Simulation summary

## HfCoNiSi<sub>3</sub> (space group R3m)
HSE06 results
calculated band gap E<sub>g</sub>: 0.00 eV

## Sc<sub>6</sub>CuP<sub>2</sub> (space group P-62m)
PBEsol results
K<sub>0</sub>: 90 GPa

## PtPdCoNi<sub>3</sub> (space group R3m)
PBEsol results
K<sub>0</sub>: 229 GPa

## BaCu<sub>2</sub>Al<sub>3</sub> (space group P6/mmm)
BLYP results
volume per atom: 20.6 Å³/atom